Nb2Mo2S5Se3 [P3m1], Sb substituting for Se (site 3 of 3), 16.7% Sb by r²SCAN+rVV10 → density of states within about 0.4 eV of the Fermi energy 0.339 states/eV per atom
Nb$_2$AsP [Imm2], neutral niobium-site vacancy (next to 4 As and 2 P), 36-atom simulation cell, +2% equibiaxial strain parallel to (001), a {001} plane of the underlying tetragonal lattice by PBEsol → density of states within about 0.4 eV of the Fermi energy 0.448 states/eV per atom
Cr$_3$Ge$_2$ [P$\bar{6}$m2], silicon dopant on a germanium site (3-fold site), 1 in every 12 substituted by LDA → density of states within about 0.4 eV of the Fermi energy 0.824 states/eV per atom
cubic Laves phase HfNi$_2$ by optB86b-vdW → density of states within about 0.4 eV of the Fermi energy 0.753 states/eV per atom
CoNi$_3$Al$_4$ [P4/mmm], manganese dopant on a cobalt site, 1 in every 4 substituted by PBEsol → density of states within about 0.4 eV of the Fermi energy 0.504 states/eV per atom
Hf2ZrC3 [P-3m1] by optB88-vdW → density of states within about 0.4 eV of the Fermi energy 0.141 states/eV per atom
Laves phase CsBi$_2$ [Fd$\bar{3}$m] by TPSS (remark: doubtful) → density of states within about 0.4 eV of the Fermi energy 0.352 states/eV per atom
L12 PdAu$_3$ [Pm$\bar{3}$m] by PBE → density of states within about 0.4 eV of the Fermi energy 0.392 states/eV per atom